r²SCAN+D3(BJ) predicts that a freestanding sheet of Se8 Sn1 Ti2 Zr1 (C2/m, No. 12) (1 layer) has a mean nearest-neighbor separation of 2.596 Å, a vertical height h between the lowest and highest atoms of 3.144 Å, a lattice parameter a of 7.368 Å and a unit cell dimension b of 12.85 Å.